Computed values

Formula, Space group, System, Functional, Remark, Result
tetragonal BiIn₁₀Sn₄, I4/m, -, r²SCAN, -, unit cell dimension a 10.80 Å; lattice parameter c 7.947 Å
orthorhombic B₄Mo₃TaW₄, Amm2, -, HSE, doubtful: it includes the strain energy of another functional's geometry, mixing enthalpy with respect to P4/mbm TaWB and P4/mbm MoWB -2.450 meV per atom
FeCoNi5Pt, Immm, -, r²SCAN, -, crystallographic density Dx 10.87 g/cm^3; average nearest-neighbour interatomic distance 2.534 Å; unit cell dimension a 5.068 Å; b 5.079 Å; lattice parameter c 7.163 Å; average distance from Pt to its 12 nearest neighbors 2.535 Å
hexagonal SiSn₃Zr₅, P6₃/mcm, "Al_{Si} center, 1 in 4", GGA-PBEsol, -, electronic density of states near the Fermi level (within about 0.4 eV) 0.610 states/eV per atom
monoclinic K₂O₅S₂, P2₁/m, "(010) slab, 9.2 Å film", SevenNet-l3i5 (machine-learned potential), -, specific surface energy 0.3 J/m^2
tetragonal ordered GaP₀.₈Sb₀.₂, I4̄, "(100) slab, 8.8 Å film", GGA-PBEsol, -, specific surface energy 1.0 J/m^2
tetragonal GaHf₄Pd, P4/mcc, "Pt_{Pd} center, 1 in 4", GGA-PBEsol, -, ΔE_sub -0.9 eV
tetragonal MnRh₆W, P4/mmm, -, r²SCAN, -, atomic volume 14 Å3/atom